Computed values

We ran r2SCAN with semicore states on an O atom (bonded to 1 In, 1 Ga and 1 Zn at 1.86 to 2.11 Å) in amorphous InGaZnO4 of low density (5.53 g/cm³) (defect-free, quenched sample 7) (remark: such values missed their lab check; a learned potential made the glass) and found that its electric quadrupole coupling constant C_Q of the O-17 nucleus is 4.40 MHz.
We ran HSE06 on r2SCAN geometries on an O atom (bonded to 3 In and 1 Ga; 3.95 Å from the defect) at an O vacancy holding one H (charge -1; as H on metal; the missing O was bonded to 2 In and 2 Zn; nearest metals In at 1.3 Å, In at 1.7 Å, In at 2.8 Å, Zn at 3.8 Å and Ga at 3.8 Å) in amorphous In-Ga-Zn oxide (In:Ga:Zn = 3:1:2) (remark: such values missed their lab check; a learned potential made the glass; metals trap two of the electrons, and in HSE06 such forms are almost never as stable as charge +1) and found that its electric quadrupole coupling constant C_Q of the O-17 nucleus is -1.99 MHz.
When an O atom (bonded to 3 Ga; 3.05 Å from the defect) at interstitial H (charge -1; as H on metal; nearest metals Ga at 1.5 Å, Ga at 2.9 Å, Ga at 2.9 Å, Ga at 3.0 Å and Ga at 3.3 Å) in Ga2O3 in the amorphous state is calculated with LAK on r2SCAN geometries (remark: such values missed their lab check; a learned potential made the glass; usually not the lowest form at this charge), the electric quadrupole coupling constant C_Q of the O-17 nucleus is 5.60 MHz.